First-principles data

binary-encounter-Bethe (BEB) theory on G0W0 levels//ωB97X-D3(BJ) run on gaseous TiCp(NH2)3, name: triamido(cyclopentadienyl)titanium (remark: not checked against measurements) finished: total electron-impact ionization cross section Q_ion(10 eV) = 0.792 Å², total electron-impact ionization cross section Q_ion(12 eV) = 2.31 Å², total electron-impact ionization cross section Q_ion(15 eV) = 5.32 Å², total electron-impact ionization cross section Q_ion(20 eV) = 10.8 Å², total electron-impact ionization cross section Q_ion(30 eV) = 18.3 Å², total electron-impact ionization cross section Q_ion(50 eV) = 24.4 Å²
binary-encounter-Bethe (BEB) theory on G0W0 levels//ωB97X-D3(BJ) run on gaseous NiCl2(cod), name: dichloro(1,5-cyclooctadiene)nickel (remark: not checked against measurements) finished: total electron-impact ionization cross section Q_ion(10 eV) = 0.0693 Å², total electron-impact ionization cross section Q_ion(12 eV) = 1.26 Å², total electron-impact ionization cross section Q_ion(15 eV) = 4.46 Å², total electron-impact ionization cross section Q_ion(20 eV) = 10.6 Å², total electron-impact ionization cross section Q_ion(30 eV) = 19.9 Å², total electron-impact ionization cross section Q_ion(50 eV) = 27.9 Å²
binary-encounter-Bethe (BEB) theory on G0W0 levels//ωB97X-D3(BJ) run on gaseous NbBr2, name: niobium dibromide (remark: not checked against measurements) finished: total electron-impact ionization cross section Q_ion(10 eV) = 0.350 Å², total electron-impact ionization cross section Q_ion(12 eV) = 1.33 Å², total electron-impact ionization cross section Q_ion(15 eV) = 4.08 Å², total electron-impact ionization cross section Q_ion(20 eV) = 7.70 Å², total electron-impact ionization cross section Q_ion(30 eV) = 11.7 Å², total electron-impact ionization cross section Q_ion(50 eV) = 14.1 Å²
binary-encounter-Bethe (BEB) theory on G0W0 levels//ωB97X-D3(BJ) run on gaseous Te(iPr)Cl, name: chloro(isopropyl)tellurium (remark: not checked against measurements) finished: total electron-impact ionization cross section Q_ion(10 eV) = 0.641 Å², total electron-impact ionization cross section Q_ion(12 eV) = 1.53 Å², total electron-impact ionization cross section Q_ion(15 eV) = 3.85 Å², total electron-impact ionization cross section Q_ion(20 eV) = 8.02 Å², total electron-impact ionization cross section Q_ion(30 eV) = 13.6 Å², total electron-impact ionization cross section Q_ion(50 eV) = 17.4 Å²
binary-encounter-Bethe (BEB) theory on G0W0 levels//ωB97X-D3(BJ) run on gaseous CI4, name: tetraiodomethane (remark: not checked against measurements) finished: total electron-impact ionization cross section Q_ion(10 eV) = 0.487 Å², total electron-impact ionization cross section Q_ion(12 eV) = 3.36 Å², total electron-impact ionization cross section Q_ion(15 eV) = 7.93 Å², total electron-impact ionization cross section Q_ion(20 eV) = 14.0 Å², total electron-impact ionization cross section Q_ion(30 eV) = 20.8 Å², total electron-impact ionization cross section Q_ion(50 eV) = 24.3 Å²
binary-encounter-Bethe (BEB) theory on G0W0 levels//ωB97X-D3(BJ) run on gaseous La(OEt)3, name: triethoxolanthanum (remark: not checked against measurements) finished: total electron-impact ionization cross section Q_ion(10 eV) = 0.356 Å², total electron-impact ionization cross section Q_ion(12 eV) = 1.70 Å², total electron-impact ionization cross section Q_ion(15 eV) = 4.77 Å², total electron-impact ionization cross section Q_ion(20 eV) = 11.2 Å², total electron-impact ionization cross section Q_ion(30 eV) = 20.4 Å², total electron-impact ionization cross section Q_ion(50 eV) = 28.3 Å²
binary-encounter-Bethe (BEB) theory on G0W0 levels//ωB97X-D3(BJ) run on gaseous SeH(NEt2), name: (diethylamido)hydridoselenium (remark: not checked against measurements) finished: total electron-impact ionization cross section Q_ion(10 eV) = 0.403 Å², total electron-impact ionization cross section Q_ion(12 eV) = 1.22 Å², total electron-impact ionization cross section Q_ion(15 eV) = 3.31 Å², total electron-impact ionization cross section Q_ion(20 eV) = 7.64 Å², total electron-impact ionization cross section Q_ion(30 eV) = 13.8 Å², total electron-impact ionization cross section Q_ion(50 eV) = 18.4 Å²
binary-encounter-Bethe (BEB) theory on G0W0 levels//ωB97X-D3(BJ) run on gaseous Zr(NH2)2(NMe2)2, name: diamidobis(dimethylamido)zirconium (remark: not checked against measurements) finished: total electron-impact ionization cross section Q_ion(10 eV) = 0.957 Å², total electron-impact ionization cross section Q_ion(12 eV) = 2.47 Å², total electron-impact ionization cross section Q_ion(15 eV) = 5.53 Å², total electron-impact ionization cross section Q_ion(20 eV) = 11.9 Å², total electron-impact ionization cross section Q_ion(30 eV) = 20.6 Å², total electron-impact ionization cross section Q_ion(50 eV) = 27.6 Å²
binary-encounter-Bethe (BEB) theory on Hartree-Fock orbitals with an ωB97M-V threshold run on gaseous FeBr(CO), name: bromo(carbonyl)iron (remark: not checked against measurements) finished: total electron-impact ionization cross section Q_ion(10 eV) = 0.106 Å², total electron-impact ionization cross section Q_ion(12 eV) = 0.598 Å², total electron-impact ionization cross section Q_ion(15 eV) = 1.87 Å²
binary-encounter-Bethe (BEB) theory on G0W0 levels//ωB97X-D3(BJ) run on gaseous P(SH)3, name: tris(sulfanyl)phosphine (remark: not checked against measurements) finished: total electron-impact ionization cross section Q_ion(10 eV) = 0.252 Å², total electron-impact ionization cross section Q_ion(12 eV) = 1.51 Å², total electron-impact ionization cross section Q_ion(15 eV) = 4.00 Å², total electron-impact ionization cross section Q_ion(20 eV) = 8.18 Å², total electron-impact ionization cross section Q_ion(30 eV) = 13.3 Å², total electron-impact ionization cross section Q_ion(50 eV) = 16.6 Å²
binary-encounter-Bethe (BEB) theory on G0W0 levels//ωB97X-D3(BJ) run on gaseous RuCl3(NH2), name: amidotrichlororuthenium (remark: not checked against measurements) finished: total electron-impact ionization cross section Q_ion(10 eV) = 0.0995 Å², total electron-impact ionization cross section Q_ion(12 eV) = 0.786 Å², total electron-impact ionization cross section Q_ion(15 eV) = 3.36 Å², total electron-impact ionization cross section Q_ion(20 eV) = 7.81 Å², total electron-impact ionization cross section Q_ion(30 eV) = 13.6 Å², total electron-impact ionization cross section Q_ion(50 eV) = 18.1 Å²
binary-encounter-Bethe (BEB) theory on G0W0 levels//ωB97X-D3(BJ) run on gaseous AuI, name: gold monoiodide (remark: not checked against measurements) finished: total electron-impact ionization cross section Q_ion(10 eV) = 0.349 Å², total electron-impact ionization cross section Q_ion(12 eV) = 1.45 Å², total electron-impact ionization cross section Q_ion(15 eV) = 3.63 Å², total electron-impact ionization cross section Q_ion(20 eV) = 6.55 Å², total electron-impact ionization cross section Q_ion(30 eV) = 10.0 Å², total electron-impact ionization cross section Q_ion(50 eV) = 12.2 Å²